| Compound | Case | Method | Remark | Thermochemical threshold energy at 0 K [eV] |
|---|---|---|---|---|
| the gas-phase dissociative electron attachment e⁻ + Nb(OEt)4 → Nb(OEt)3 + OEt⁻ | - | PBE0-D3(BJ)//ωB97X-D3(BJ) | not checked against measurements | 2.38 |
| process CH2FCF3(g) + e⁻ → CH2FCF2(g) + F⁺(g) + 2e⁻ | parent molecule: 1,1,1,2-tetrafluoroethane | r2SCAN-D4//ωB97X-D3(BJ) | - | 22.73 |